{"compound": "Sr2Ba2As2O", "space_group": "I4/mmm", "method": "r2SCAN", "remark": "without LO-TO splitting", "top optical phonon [cm⁻¹]": 318}
{"compound": "PtDySi3", "space_group": "I4mm", "method": "r2SCAN", "net moment [μB per atom]": 0.93}
{"compound": "PdSrCl6", "space_group": "R-3", "method": "PET-MAD-S 1.6+D3(BJ) (machine-learned potential)", "elastic constant C44 [GPa]": 16.74, "Poisson's ratio (Hill average)": 0.320, "longitudinal speed of sound in a polycrystal [km/s]": 3.671, "transverse speed of sound in a polycrystal [km/s]": 1.889, "elastic Debye temperature [K]": 214.6}
{"compound": "SnBeLi2Te4", "space_group": "I-4", "method": "HSE06", "calculated smallest direct gap [eV]": 2.168}
{"compound": "BeBa2N2", "space_group": "I4/mmm", "system": "under uniaxial strain of +1.5% in the [100] direction", "method": "DD-RSH-CAM+SOC", "calculated smallest direct gap [eV]": 2.090}
{"compound": "Sn5Ge4Si", "space_group": "Imm2", "system": "at 6 GPa", "method": "SG4", "density of states within about 0.2 eV of the Fermi level [states/eV per atom]": 0.085}
{"compound": "BiZn2Ca2Ba2As3", "space_group": "Cm", "method": "r2SCAN", "hole mass (harmonic mean over directions) [m_e]": 0.260, "highest zone-centre vibration of the computed cell [cm⁻¹]": 228.5, "energy of mixing from BaCaZnBi2 and BaCaZnAs2 in the Cmc21 structure [meV/atom]": 27.67}
{"compound": "Hf2VS3Se3", "space_group": "P3m1", "method": "optB88-vdW", "net moment [μB per atom]": 0.12}
{"compound": "Ru5Ti", "space_group": "P-62m", "method": "LAK", "volume [Å³ per atom]": 14.4}
{"compound": "HgCdCs2Sb2", "space_group": "P-6m2", "method": "r2SCAN", "remark": "without LO-TO splitting", "top optical phonon [cm⁻¹]": 155}
{"compound": "TiAg2BeSe4", "space_group": "I-4", "system": "under 2 GPa", "method": "r2SCAN", "remark": "without LO-TO splitting", "top optical phonon [cm⁻¹]": 462}
{"compound": "Ba3AsCl3", "space_group": "Pm-3m", "method": "PET-OMAD-S (machine-learned potential)", "lowest optical phonon at the zone centre (negative if imaginary) [cm⁻¹]": 33.98}